Calculations on a C atom (in C12H34N4Zr; bonded to 3 H and C; 1.3 Å above the adsorbate-free surface's top heavy atom; one of 3 alike) of reacted Zr(NEtMe)4 (turned into C12H34N4Zr (with H2 from the slab, on O)) on amorphous SiO2 surface at a coverage of 4.1 OH per nm² (θ = 0.69 nm⁻²) with r2SCAN ΔSCF on r2SCAN+rVV10 geometries (remark: not checked against measurements; one small patch, and a learned potential made the glass; the surface is metastable, as it has a lower form; other products may be lower) yield a core-level C 1s binding-energy shift (relative to C bonded to 3 H and C in gaseous Zr(NEtMe)4) of 0.53 eV, an initial-state part of the C 1s shift (relative to C bonded to 3 H and C in gaseous Zr(NEtMe)4) of 1.08 eV and a final-state (screening) part of the C 1s shift (relative to C bonded to 3 H and C in gaseous Zr(NEtMe)4) of -0.55 eV.

With PBEsol ΔSCF on r2SCAN+rVV10 geometries, we obtain for a C atom (bonded to 2 C and S) of intact adsorbed PhSH on (2×2)-O/Ru(0001) (0.25 ML, hcp hollow) (θ = 0.99 nm⁻²) (remark: not checked against measurements; at best metastable, as a reacted form is lower) a core-level C 1s binding-energy shift (relative to C bonded to 2 C and S in gaseous PhSH, after adding the adsorbate-free surface's work function) of -1.17 eV.

Calculations on a C atom (in C2H5Zn; bonded to 2 H, C and Zn) of reacted ZnEt2 (split into C2H5Zn (on Ru) and C2H5 (on Ru)) on clean RuAl(110) surface (θ = 1.00 nm⁻²) with r2SCAN ΔSCF on r2SCAN+rVV10 geometries (remark: not checked against measurements; other products may be lower) yield a core-level C 1s binding-energy shift (relative to C bonded to 2 H, C and Zn in gaseous ZnEt2, after adding the adsorbate-free surface's work function) of -1.55 eV, an initial-state part of the C 1s shift (relative to C bonded to 2 H, C and Zn in gaseous ZnEt2, after adding the adsorbate-free surface's work function) of 0.74 eV and a final-state (screening) part of the C 1s shift (relative to C bonded to 2 H, C and Zn in gaseous ZnEt2, after adding the adsorbate-free surface's work function) of -2.29 eV.

Calculations on a C atom (in CO; bonded to O, and to 3 Ir of the surface) of the adsorbed product of the step CoCp(CO)2 → Co(C5H5)(CO)* + CO* on bare Ir(111) slab (θ = 0.98 nm⁻²) with r2SCAN ΔSCF on r2SCAN+rVV10 geometries (remark: not checked against measurements; the product may have lower forms) yield a C 1s core-level shift relative to C bonded to O and Co in gas-phase CoCp(CO)2, after adding the work function of the adsorbate-free surface of -1.79 eV, an initial-state part of the C 1s shift (relative to C bonded to O and Co in gaseous CoCp(CO)2, after adding the adsorbate-free surface's work function) of 1.23 eV and a final-state (screening) part of the C 1s shift (relative to C bonded to O and Co in gaseous CoCp(CO)2, after adding the adsorbate-free surface's work function) of -3.02 eV.